DFT results

DFT-r2SCAN gives Ca3 Dy2 Na1 Ru6 Si6 (P4mm) (remark: 4f levels left out) a computed E$_{g}$ of 0.0 eV. DFT-r2SCAN gives TlCu6Pd25S14 (Cm) an energy above the convex hull of competing phases of 36 meV/atom, a crystal binding energy relative to isolated atoms of 3.99 eV atom⁻¹ and a DOS at E$_{F}$ of 0.31 per eV per atom. r²SCAN+U predicts that Ni38 O40 Te1 (Cm) has a computed E$_{g}$^SOC of 2.38 eV. DFT-r2SCAN gives Ca1 K1 O4 Rb1 Sn1 (100) (I-4) (remark: on (100), next to Ca, K and O) a r2SCAN energy of H$_{2}$ fragments coadsorbed on neighboring sites of -0.80 eV. DFT-r2SCAN predicts that the (101) surface of VCrB8 (Pmmm) (no spin) has an E$_{surf}$ of 2.4 J m⁻². DFT-r2SCAN gives Au2 Ru1 V4 (001) (I4/mmm) an E$_{vac}$ − E$_{F}$ of 4.7 eV. DFT-r2SCAN gives CaCu5-type LaNi$_{5}$ (30-31) (P6/mmm) an E$_{surf}$ of 1.9 J m⁻². DFT-r2SCAN predicts that O1 Ti3 (11-22) (P-31c) has an E$_{vac}$ − E$_{F}$ of 3.8 eV.